Simulation summary

Zn incorporated on the Pd sublattice (Zn_Pd) in rhombohedral Sc4PdNi2Cu (R-3m) (site fraction 1/4) was studied in DFT-HSE06 (remark: doubtful: it includes the strain energy of another functional's geometry), where its energy of substitution equals 1.5 eV.
Br incorporated on the O sublattice (Br_O) (site 5 of 5) in orthorhombic BaTiO3 (barium metatitanate) (C222_1) (site fraction 1/18) was studied in AM05 (remark: doubtful: it includes the strain energy of another functional's geometry), where its energy of substitution equals 4.1 eV.
the hexagonal ordered Ba0.75Sr0.25(11-20) surface (P-6m2) (6.4 Å slab) was studied in DFT-HSE06, where its density of states N(E) averaged over approximately EF ± 0.2 eV equals 1.465 states/eV per atom.
Within r²SCAN+SOC, LaPdAuIn (R3m) (remark: doubtful: it includes the strain energy of another functional's geometry) is found to have an E_form of -0.8 eV/atom.
Within DFT-PBEsol, a neutral vacant Ca site (Va_Ca) (13-fold site) in monoclinic Ca6ZnAl (C2/m) (32-atom host supercell, chemical potentials taken from the elemental phases) is found to have an E_form of 1.8 eV.
monoclinic LaSeO3F (P2_1/m) was studied in DFT-HSE06, where its cell length a equals 4.695 Å, its b lattice parameter equals 7.396 Å, its lattice constant c equals 6.825 Å, its crystallographic density Dx equals 4.020 g/cm^3, its nearest-neighbor distance averaged over all atoms equals 1.903 Å and its interaxial angle β in the conventional cell equals 96.72 degrees.
Within HISS, the tetragonal Sc2IrPt(110) surface (P4/mmm) (4.5 Å slab) (remark: doubtful: it includes the strain energy of another functional's geometry) is found to have a surface formation energy of 1.6 J/m2.
Within DFT-r2SCAN, the orthorhombic Hg2ZnS3(100) surface (Cmc2_1) (18.1 Å slab) is found to have an electron affinity χ of 4.8 eV.
Within DFT-HSE06, the tetragonal Ba5Zn4Ga(101) surface (P4/mmm) (11.7 Å slab) is found to have a theoretical Eg of 0.0 eV.
Cr incorporated on the Mn sublattice (Cr_Mn) (7-fold site) in orthorhombic MnSe (manganese monoselenide) (Pmm2) (site fraction 1/12) was studied in DFT-r2SCAN, where its cell length a equals 3.766 Å, its b lattice parameter equals 11.58 Å, its lattice constant c equals 6.468 Å, its mean distance between the dopant and its 7 nearest neighbours equals 2.780 Å and its relative variation of the volume per atom equals -1.207 %.
A neutral vacant Pd site (Va_Pd) (site 2 of 3) in orthorhombic Pd5Au2Ag (Pbam) (cell size N_atoms = 32) was studied in DFT-PBEsol, where its density of states N(E) averaged over approximately EF ± 0.4 eV equals 1.113 states/eV per atom.
Within DFT-r2SCAN, the trigonal Y3Pd2Zn(10-10) surface (P-3m1) (4.3 Å slab) is found to have a nearest-neighbor distance averaged over all atoms of 2.815 Å, an extent of the slab's atomic coordinates along the surface normal of 3.132 Å and a minimum interatomic distance of 2.732 Å.